Computed values

- otherwise clean Si(001)-2×1 with in-plane strain ε∥ = +3.0%, reaction SiH2Cl* → SiHCl* + H* (decomposition of an adsorbed fragment; the group's H moves to a surface Si atom that is three or more bonds from its site, and its Si atom bonds to a surface Si atom that is two bonds from its site) at the two atoms of one dimer (Si-SiH2Cl and Si-Cl), periodic surface cell, 2.51 nm²: transition-state theory on rev-vdW-DF2//r2SCAN+rVV10 (remark: r2SCAN+rVV10 missed its lab check on barriers; a bare dimer is flat rather than buckled in some state; a lower path may exist; on this stretched face a flat dimer may be lower) log10 of the rate constant of crossing the barrier in s⁻¹ (400 °C) 4.0, log10 of the rate constant of crossing the barrier in s⁻¹ (600 °C) 6.1, log10 of the rate constant of crossing the barrier in s⁻¹ (800 °C) 7.4, log10 of the rate constant of crossing the barrier in s⁻¹ (1000 °C) 8.4
- OH-terminated α-quartz SiO2(0001) (geminal silanols, 9.7 OH/nm²), etch step (*O)Si(OH)3 + H2O(g) + H2O(g) → *OH + H2O(g) + Si(OH)4(g) (H2O breaking the last Si-O back bond, with a second H2O as the proton's relay; once the site has reacted with 1 H2O), supercell cross-section 1.44 nm²: transition-state theory on HSE06-D3(BJ)//r2SCAN+rVV10 (remark: r2SCAN+rVV10 missed its lab check on barriers; a higher saddle may lie on the way; the products lie above the transition state) log10 of the rate constant of crossing the barrier in s⁻¹ (from the adsorbed state, 25 °C) -26.6, log10 of the rate constant of crossing the barrier in s⁻¹ (from the adsorbed state, 250 °C) -10.4, log10 of the rate constant of crossing the barrier in s⁻¹ (from the adsorbed state, 600 °C) -1.8
- Si0.5Ge0.5(100) 2×1 with a single H bonded to each dimer atom, etch step (*Si)2(*SiH)GeF + HF(g) + H2O(g) → (*Si)2GeF2 + *SiH2 + H2O(g) (HF breaking the Ge-Si dimer bond, with H2O as the proton's relay), starting geometry around one Ge atom: Ge-F bond of 1.76 Å, Ge-Si bonds of 2.40, 2.41 and 2.45 Å, in a cell of 1.22 nm²: transition-state theory on HSE06-D3(BJ)//r2SCAN+rVV10 (remark: r2SCAN+rVV10 missed its lab check on barriers; one random arrangement of the alloy) log10 of the rate constant of crossing the barrier in s⁻¹ (from the adsorbed state, 25 °C) -13.7, log10 of the rate constant of crossing the barrier in s⁻¹ (from the adsorbed state, 250 °C) -2.8, log10 of the rate constant of crossing the barrier in s⁻¹ (from the adsorbed state, 600 °C) 2.9